Computed values

formula	space group	system	theory	remark	result
TiTaMo2(010) surface	Imm2	8.9 Å thin film	PET-OMAD-S (machine-learned potential)	-	surface energy per unit area 2.63 J/m^2
MgSiAs2O8	Amm2	V_O[0] (site 3 of 4), 24-atom host supercell	HSE06@PBE	-	calculated largest gap near EF 3.970 eV; calculated HOMO-LUMO gap 3.970 eV
Co6PdPtSi8	R3	-	DFT (PBE)	-	volumetric mass density 7.770 g/cm3; average nearest-neighbor distance 2.355 angstrom; lattice constant a 6.399 angstrom; lattice parameter c 15.91 angstrom; average bond length from Pd to its 13 closest atoms 2.623 angstrom; average bond length from Pt to its 13 closest atoms 2.637 angstrom
Mg2CdZnTe4	P3m1	V_Cd[0], 32-atom supercell, elemental reference states	DFT (PBEsol)	doubtful	formation energy E_f 2.47 eV
Ba2Sn(010) surface	Pnma	11.1 Å thin film	DFT (PBEsol)	-	surface energy per unit area 0.51 J/m^2
IrCo3	P-6m2	neutral Co vacancy (next to 9 Co and 3 Ir), 36-atom cell, Co-rich	DFT (PBEsol)	-	formation energy E_f 1.98 eV
SrPb(010) surface	Cmcm	18.3 Å thin film	DFT (PBEsol)	-	surface energy per unit area 0.36 J/m^2
beta-Y2Si2O7	-	V_Si[0], 33-atom host supercell	SCAN	-	cell spin magnetic moment 2 μB; maximum local spin moment 0.818 μB
Pt2Si	Pnma	-	DFT (PBE)	-	density of states within about 0.4 eV of the Fermi energy 0.145 states/eV per atom
ScSb3Se2Te4	Cm	neutral Te-on-Sb antisite (site 2 of 3), 30-atom cell	DFT (LDA)	doubtful	cell spin magnetic moment 0.000 μB; maximum local spin moment 0.000 μB
CrSiTe3	R-3	sheet, 3 layers	rVV10	-	cleavage energy Ecl 0.38 J/m^2
Au5CoSn6	P-3m1	Co_i[0], 36-atom supercell, elemental reference states	DFT (PBE)	doubtful: it includes the strain energy of another functional's geometry	formation energy E_f 0.29 eV
Sn4Si3GeO16	Imm2	V_O[0] (site 5 of 8), 24-atom host supercell	DFT (PBE)	-	mean radial shift ⟨Δr⟩ of the defect's first neighbours (negative if inward) -0.151 angstrom; largest host-atom relaxation distance 0.581 angstrom
tetragonal Fe2As	P4/nmm	neutral As vacancy, 24-atom cell	DFT (PBE)	-	mean radial shift ⟨Δr⟩ of the defect's first neighbours (negative if inward) -0.293 angstrom; largest host-atom relaxation distance 0.588 angstrom
Ge5As3	Pm-3m	As_Ge[0] (next to 6 Ge), 32-atom host supercell	DFT (PBE)	-	mean radial shift ⟨Δr⟩ of the defect's first neighbours (negative if inward) -0.002 angstrom; largest host-atom relaxation distance 0.010 angstrom
GaAlN2(11-20) surface	P3m1	7.9 Å thin film	DFT (PBEsol)	-	electron affinity 3.61 eV